{"compound": "monoclinic ScLaNa₂Te₄", "space_group": "P2/m", "method": "HSE06", "theoretical smallest direct gap [eV]": 1.722}